* orthorhombic Ta<sub>2</sub>ZnO<sub>6</sub>: DFT (r2SCAN) hole polaron coupling constant (Froehlich alpha) 3.56, polaron binding energy E<sub>p</sub> (holes) 288 meV, hole polaron effective mass 6.8 m_0
* BaZn(CN2)2 [Pbca]: DFT (r2SCAN) hole polaron coupling constant (Froehlich alpha) 5.63
* Sr<sub>3</sub>P<sub>2</sub>S<sub>8</sub> [R-3c, rhombohedral]: r2SCAN+rVV10 and r2SCAN hole polaron coupling constant (Froehlich alpha) 5.36, polaron binding energy E<sub>p</sub> (holes) 139 meV
* Ca<sub>5</sub>Si<sub>2</sub>O<sub>12</sub>S [Pnma, orthorhombic]: DFT (r2SCAN) hole polaron coupling constant (Froehlich alpha) 13.4
* Nb<sub>2</sub>Mg<sub>3</sub>O<sub>8</sub> [Cmce, orthorhombic]: DFT (r2SCAN) hole polaron coupling constant (Froehlich alpha) 6.30
* MoLuO<sub>4</sub>Br [P-1, triclinic]: DFT (r2SCAN) hole polaron coupling constant (Froehlich alpha) 6.89
* KH<sub>2</sub>PO<sub>3</sub>S [Cm, monoclinic]: DFT (r2SCAN) hole polaron coupling constant (Froehlich alpha) 10.3
* WDyO<sub>4</sub>Br [P-1, triclinic]: DFT (r2SCAN) hole polaron coupling constant (Froehlich alpha) 7.93
* Ta9NbO25 [I-4]: DFT (r2SCAN) hole polaron coupling constant (Froehlich alpha) 8.03
* VTa<sub>9</sub>O<sub>25</sub> [I-4, tetragonal]: DFT (r2SCAN) hole polaron coupling constant (Froehlich alpha) 6.22
* SiC [P3m1, trigonal]: DFT (r2SCAN) hole polaron coupling constant (Froehlich alpha) 0.596, polaron binding energy E<sub>p</sub> (holes) 73 meV, hole polaron effective mass 1.2 m_0
* Zn2OSe [I-42d]: DFT (r2SCAN) hole polaron coupling constant (Froehlich alpha) 2.24, polaron binding energy E<sub>p</sub> (holes) 110 meV
* Nb<sub>2</sub>CaO<sub>6</sub> [Pbcn, orthorhombic]: DFT (r2SCAN) hole polaron coupling constant (Froehlich alpha) 4.42, polaron binding energy E<sub>p</sub> (holes) 344 meV
* Ca11(CN2)2N6 [P42/mnm]: DFT (r2SCAN) hole polaron coupling constant (Froehlich alpha) 4.03, polaron binding energy E<sub>p</sub> (holes) 219 meV
* Ta<sub>7</sub>LaO<sub>19</sub> [P-6c2, hexagonal]: DFT (r2SCAN) hole polaron coupling constant (Froehlich alpha) 5.99
* Ba2TiOF6 [Cc]: DFT (r2SCAN) hole polaron coupling constant (Froehlich alpha) 13.5